Simulation summary

Calculations on the (131) MgScZrN3 surface (space group C2/m) with r²SCAN yield an E_surf of 1.30 J m-2.

Calculations on the (210) tetragonal Mo5Si3 surface (space group I4/mcm) with r²SCAN yield an E_surf of 2.61 J m-2.

Calculations on the (221) Mn2Rh2H surface (space group Cmce) with r²SCAN yield an E_surf of 1.80 J m-2.

With r²SCAN, we obtain for the (110) TlAuO2 surface (space group Cmcm) an E_surf of 0.15 J m-2.

With r²SCAN, we obtain for the (100) Zr4Sb3 surface (space group I-43d) an E_surf of 1.19 J m-2.

With r²SCAN, we obtain for the (116) MnFe2IrB2 surface (space group I4_1md) an E_surf of 2.45 J m-2.

Calculations on the (110) Zn2SnSb2 surface (space group Cmcm) with r2SCAN+rVV10 yield an E_surf of 0.60 J m-2.

With r²SCAN, we obtain for the (010) ScAsS surface (space group Cmcm) an E_surf of 0.49 J m-2.

With GGA-PBEsol, we obtain for the (010) surface of Sc2Nb3Mn9Al (space group Imma) an E_surf of 2.78 J m-2.

Calculations on the (100) LiLa3HfTiO9 surface (space group P2_1/c) with r²SCAN yield an E_surf of 1.26 J m-2.

Calculations on the (101) surface of ScBP2 (space group I-42d) with r²SCAN (remark: perhaps lowered by a distortion) yield an E_surf of 0.85 J m-2.

With r²SCAN, we obtain for the (111) Zr4V3CrAs4 surface (space group Pmmm) an E_surf of 1.53 J m-2.

Calculations on the (201) YPaOs surface (space group Pnma) with r²SCAN yield an E_surf of 1.45 J m-2.

Calculations on the (011) surface of HfTi10MnB24 (space group Cmmm) with r²SCAN yield an E_surf of 3.34 J m-2.

With r²SCAN, we obtain for the (100) Fe6AlGe surface (space group P4/mmm) an E_surf of 2.22 J m-2.

With r2SCAN+D4, we obtain for the (0001) surface of SbAs (space group R-3m) an E_surf of 0.24 J m-2.

With r²SCAN, we obtain for the (111) surface of CaCl2 (space group Pbca) an E_surf of 0.31 J m-2.

Calculations on the (001) surface of NbSbS3 (space group Pnma) with r2SCAN+rVV10 yield an E_surf of 0.29 J m-2.

Calculations on the (001) Li3YMn2Zr2N6 surface (space group Cm) with r²SCAN yield an E_surf of 0.88 J m-2.

Calculations on the (001) La2FeTiPN3 surface (space group P4/nmm) with r²SCAN (remark: may be polar) yield an E_surf of 1.40 J m-2.

Calculations on the (112) HgAs2 surface (space group P4_12_12) with r²SCAN yield an E_surf of 0.36 J m-2.

With r²SCAN, we obtain for the (001) CaNb4O6 surface (space group P4/mmm) an E_surf of 1.09 J m-2.

Calculations on the (100) LiTa3Ir3AlSn2 surface (space group Imm2) with r²SCAN yield an E_surf of 2.32 J m-2.

Calculations on the (110) BaSr7Ti4Tc4O24 surface (space group P4/mmm) with r²SCAN yield an E_surf of 1.26 J m-2.